First-principles data

1. β-Ga2O3, O_i, charge -1, spin 1/2, about Ci symmetry, nucleus: O with 3 Ga at 1.87 to 1.93 Å and 1 O at 2.13 Å, 2.13 Å from the atom with the most spin, mean of 2 alike: HSE06 (remark: this charge is never the stable one) ¹⁷O A_iso -52.3 MHz, A_dip(¹⁷O) (A∥ = A_iso + 2A_dip) -29.9 MHz, e²qQ/h for ¹⁷O 3.10 MHz, EFG asymmetry parameter η 0.20, Voronoi atomic spin population ρ 0.164 electrons, s contribution to the site's PAW-sphere spin magnetisation 0.007 electrons